Calculated properties

Crystal & Space group & Case & Theory & Remark & Quadrupole coupling eQVzz/h of ¹⁴N [MHz] \\
\hline
wurtzite aluminium nitride & P6$_{3}$mc & complex formed by substitutional Zr on the Al site and substitutional B on the Al site, charge -1, spin 1, about Cs symmetry, nucleus: N with 1 B at 1.45 Å, 2 Al at 1.91 Å and 1 Zr at 2.13 Å, 2.13 Å from the atom with the most spin & r2SCAN on HSE06 geometries & sensitive to the k-mesh; the sign means little, as η is near 1 & -0.65 \\